Simulation summary

| Formula | System | Functional | Spin-up minus spin-down electron count in the atom's Voronoi cell [electrons] |
|---|---|---|---|
| Si-I | Ir_{Si}, charge 0, spin 1/2, about C3v symmetry, nucleus: Ir with 4 Si at 2.31 to 2.34 Å, part of the defect and with the most spin | r²SCAN on HSE06 geometries | 0.223 |